Calculations on Ga on Ti's site next to interstitial H in rutile TiO2 [P42/mnm] (charge -1, spin 1/2, about C1 symmetry, nucleus: Ti with 6 O at 1.95 to 2.04 Å, with the most spin) with PBEsol on HSE06 geometries (remark: hardly checked against measurements for such a metal; the orbital term is left out, and may be large) yield a dipolar hyperfine constant T for ⁴⁷Ti (A∥ = a_iso + 2T) of 6.35 MHz.

Calculations on a nearest-neighbor V_Mg–Ti_Mg pair in rock-salt magnesium oxide (charge -1, spin 1/2, about Cs symmetry, nucleus: Ti with 6 O at 1.95 to 2.17 Å, part of the defect and with the most spin) with DD-PBE0 on HSE06 geometries (remark: transition-metal guests' couplings missed their lab check; the orbital term is left out, and may be large) yield a dipolar hyperfine constant T for ⁴⁷Ti (A∥ = a_iso + 2T) of 17.9 MHz.

With r2SCAN on HSE06 geometries, we obtain for a nearest-neighbor Liᵢ–Ti_Hf pair in monoclinic hafnia (charge 0, spin 1/2, about C1 symmetry, nucleus: Ti with 7 O at 2.02 to 2.41 Å and 1 Li at 2.31 Å, part of the defect and with the most spin) (remark: transition-metal guests' couplings missed their lab check; the orbital term is left out, and may be large; in a test radical the isotropic part was over 25% off the all-electron value) a dipolar hyperfine constant T for ⁴⁷Ti (A∥ = a_iso + 2T) of -14.6 MHz.